Simulation summary

[DFT (LDA)] Ca3Pd2As4 in C2/m, No. 12: N(E) within ~0.2 eV of E_F = 0.329 states/eV per atom
[DFT-r2SCAN] Pd2Sn4Sb in R-3m, (10-11) surface, 7.7 Å film: WF = 4.26 eV
[DFT-HSE06] Ir3Zn7 in C2/m, (100) surface, 13.3 Å film (remark: doubtful: it includes the strain energy of another functional's geometry): surface energy γ = 1.80 J/m²
[HISS] Ag3CuAl2, (110) film, about 9 Å thick (on the ordered crystal's own axes), with Pt for the outermost Ag (remark: doubtful): WF = 4.60 eV
[DFT-PBEsol] NiAl6 in R-3, No. 148: average volume per atom = 14.8 Å^3/atom
[DFT-PBEsol] Hf3TiIr12 in P4/mmm, neutral Hf vacancy (site 1 of 2), 32-atom cell: N(E) within ~0.4 eV of E_F = 0.815 states/eV per atom
[AM05] Hg3CdSeSTe2 in Pm, No. 6 (remark: doubtful: it includes the strain energy of another functional's geometry): enthalpy of formation = -0.24 eV/atom
[optB88-vdW] Sc3AuIn2 in P4/mmm, No. 123, Sn_In defect, 1 in 8: N(E) within ~0.4 eV of E_F = 0.891 states/eV per atom
[DFT-r2SCAN] AgBi2S3F in P21/m, (010) surface, 5.9 Å film: ⟨d_NN⟩ = 2.433 angstrom, film thickness measured between the outermost atomic centers = 4.425 angstrom, shortest interatomic contact = 2.125 angstrom
[HSE12s] La2ScTe2S2 in I4/mmm, No. 139: N(E) within ~0.4 eV of E_F = 0.457 states/eV per atom
[DFT-PBEsol] FrAlPo2 in C2/c: directionally averaged hole effective mass (harmonic mean) = 0.607 m₀, shear modulus (VRH average) = 5.37 GPa, modulus of elasticity (Hill average) = 14.05 GPa, Voigt-Reuss-Hill Poisson ratio ν_VRH = 0.308, polycrystalline longitudinal sound velocity = 1.721 km/s
[DFT-HSE06] Si3C in R3, No. 146: calculated widest gap in the density of states around E_F = 1.202 eV, calculated E_gap (HOMO-LUMO) = 1.202 eV
[DFT (LDA)] Li3MoO3F3 in R3, No. 146, V_Li⁰ defect (site 2 of 3), 40-atom cell: net μ_spin per cell = 1 Bohr magnetons, maximum local spin moment = 0.170 Bohr magnetons
[DFT-PBEsol] KLi2As (11-20) surface in R-3m, No. 166, 11.0 Å film: CBM depth below vacuum = 3.26 eV
[DFT (LDA)] half-Heusler ZrRuSb (110) surface, 15.5 Å film: calculated energy gap = 0.00 eV
[SevenNet-l3i5 (machine-learned potential)] Ca2Al3Si4 in P21, No. 4, V_Al⁰ defect (7-fold site), 36-atom cell, from the pure elements: formation energy = -0.04 eV